{"compound": "interstitial oxygen near the SiO2/Si(110) heterointerface", "system": "0.3 Å into the Si from interface 1, bonded to 3 Si at charge +2, bonded to 2 Si at charge 0", "method": "HISS", "remark": "one site in one model; shallow levels aren't counted", "stable charge state throughout the Si band gap [e]": 0.00}